First-principles data

| Compound | Space group | Method | Result |
|---|---|---|---|
| PdPt3Sn4 | Pm | r²SCAN | average distance from Pd to its 10 nearest neighbors 2.912 Å; average distance from Pt to its 10 nearest neighbors 2.914 Å |
| In1 Ni2 Pd1 Sn2 | Imma | r²SCAN | average distance from Pd to its 10 nearest neighbors 2.706 Å |